Computed values

gas-phase formation of HfClI3 and AlCl2I from HfI4 and AlCl3 via ligand exchange; ωB97X-D3(BJ); Hf–Cl internuclear separation for the new bond in the first-listed product 2.31 Å; Mayer bond order between the newly bonded Hf and Cl atoms in the first product 1.20; Hirshfeld atomic charge of hafnium in product 1 0.45 e
transition state of the gas-phase reaction HfCpCl3 + cyclo[OSiH2OSiH2OSiH2] → Hf(OSiH2OSiH2OSiH2Cl)CpCl2, singlet path; second reactant: a molecular model of a siloxane ring of three Si; surface modeled: silica; ωB97X-D3(BJ); Hf-Cl distance (breaking bond) 2.55 Å; order of the breaking hafnium-chlorine bond from Mayer analysis 0.54; Si-O distance (breaking bond) 1.88 Å; order of the breaking silicon-oxygen bond from Mayer analysis 0.63; r(Hf–O) for the bond being formed 2.15 Å; Mayer bond order of the forming Hf-O bond 0.47
gas-phase reaction HfCpCl3 + SiH(OSiH3)3 → Hf(Si(OSiH3)3)CpCl2 + HCl, second reactant: a molecular model of a hydride; surface modeled: silica; ωB97X-D3(BJ); first reactant's reacting Hf–Cl bond length 2.35 Å; Mayer bond order of the reacting Hf-Cl bond in the first reactant 1.10; Hirshfeld charge of Hf in the first reactant 0.56 e; H–Si interatomic distance for the bond undergoing reaction in the second reactant 1.47 Å; Mayer bond index for the H-Si bond that reacts in the second reactant 0.97
transition state of the gas-phase reaction HfCpCl3 + SiH(OSiH3)3 → HfHCpCl2 + SiCl(OSiH3)3, singlet path; second reactant: a molecular model of a hydride; surface modeled: silica; ωB97X-D3(BJ) (remark: another of the model's groups binds in the highest saddle, which may lie too low); Hf-Cl distance (breaking bond) 2.70 Å; order of the breaking hafnium-chlorine bond from Mayer analysis 0.44; Si-H distance (breaking bond) 1.59 Å; order of the breaking silicon-hydrogen bond from Mayer analysis 0.57; r(Hf–H) for the bond being formed 2.01 Å; Mayer bond order of the forming Hf-H bond 0.36
gaseous HfClBr2⁺, singlet, cation of: dibromochlorohafnium; ωB97X-D3(BJ); distance between the hafnium and chlorine atoms 2.255 Å; center–ligand internuclear distance R(Hf–Br) 2.395 Å; angle Br-Hf-Br 111 °; bromine–hafnium–chlorine angle 111 °
gaseous HfCl2(NH2)2⁻, doublet, anion of: diamidodichlorohafnium; ωB97X-D3(BJ); center–ligand internuclear distance R(Hf–Cl) 2.488 Å; center–ligand internuclear distance R(Hf–N) 2.083 Å; angle Cl-Hf-Cl 96 °; smallest Cl–Hf–N valence angle 90 °; maximum bond angle θ(Cl-Hf-N) 159 °; angle N-Hf-N 91 °